Calculated properties

We ran HSE06@PBE on the (100) surface of IrSbTe in Pca21 (12.8 Å film) and found that its calculated Eg^dir is 0.768 eV.